Calculations on a Cl atom (bonded to In) of intact adsorbed InCl3 on hydroxylated monoclinic HfO2(-111), with 2.3 terminal OH and 2.3 bridging OH per nm² (coverage 0.76 per nm²) with r²SCAN ΔSCF on r²SCAN+rVV10 geometries (remark: not checked against measurements) yield a Cl 2p3/2 binding energy minus that of Cl bonded to In in gaseous InCl3 of -2.51 eV, an initial-state component of the Cl 2p3/2 binding energy shift with respect to Cl bound to In in gaseous InCl3 of -1.52 eV and a screening contribution to the Cl 2p3/2 binding energy shift with respect to Cl bound to In in gaseous InCl3 of -0.99 eV.
With PBEsol ΔSCF on r²SCAN+rVV10 geometries, we obtain for a Cl atom (bonded to Al; one of 3 alike) of intact adsorbed AlCl3 on amorphous SiO2 with 4.1 F per nm² (coverage 0.69 per nm²) (remark: not checked against measurements; one small patch, and a learned potential made the glass; the surface is metastable, as it has a lower form) a Cl 2p3/2 binding energy minus that of Cl bonded to Al in gaseous AlCl3 of -1.69 eV.
With PBEsol ΔSCF on r²SCAN+rVV10 geometries, we obtain for a Cl atom (in Cl3Ti; bonded to Ti; accepting an H bond from S; one of 3 alike) of the adsorbed product of the step S-H* + TiCl4 → S-TiCl3* + HCl on SH/H-terminated Ge(100)-(2×1) (one of each per dimer, all SH on the same side of the dimer row) (coverage 0.78 × 10¹⁴ cm⁻²) (remark: not checked against measurements; the product may have lower forms; less sure, as electrons probably drifted into a level that the hole pulls down) a Cl 2p3/2 binding energy minus that of Cl bonded to Ti in gaseous TiCl4 of -1.94 eV.